Al substituting for Ga together with added H near the amorphous SiO2/amorphous InGaZnO4 interface (structural model 2) (4.1 Å into the a-InGaZnO4 from interface 1) was studied in HSE (remark: one site in one model; shallow levels aren't counted), where its stable charge state across the a-InGaZnO4 band gap equals 1 e.